Calculated properties

crystal & symmetry & system & functional & remark & result \\
\hline
TaNbMo$_{6}$ intermetallic & P4/mmm & biaxially strained by +2% in the (100) plane & r2SCAN+SOC & - & density of states within about 0.2 eV of the Fermi level 0.488 states/eV per atom; energy relative to the unstrained cell 15.06 meV/atom; mean in-plane stress, positive in tension 7.243 GPa \\
MgTaRh2 & P4/mmm & - & PET-OMAD-S (machine-learned potential) & - & volume 15.3 Å³/atom \\
Au2 Cs2 Se3 Te1 Zn2 & Cm & - & BEEF-vdW & - & calculated band gap 1.75 eV \\
CsAlSeS & Ama2 & +1% uniaxial strain along [001] & r²SCAN & without LO-TO splitting & highest zone-center phonon frequency 501 cm-1 \\
Rb1 S1 Se1 Y1 & R3m & - & GGA-PBEsol & - & elastic constant C33 76.15 GPa; elastic constant C44 26.59 GPa; Poisson's ratio (Hill average) 0.244; longitudinal speed of sound in a polycrystal 4.288 km/s; transverse speed of sound in a polycrystal 2.496 km/s; elastic Debye temperature 271.7 K \\
Mg2 Se3 Sn2 Te1 & Cm & lattice parameters set to Mg$_{2}$Pb$_{2}$Se$_{3}$Te values & GGA-PBEsol & - & calculated band gap 0.38 eV \\
RbMgTlF4 & I4mm & - & rev-vdW-DF2 & - & calculated band gap 4.17 eV \\
thortveitite-type Sc2Ge2O7 & C2/m & - & HSE & - & calculated band gap 6.33 eV \\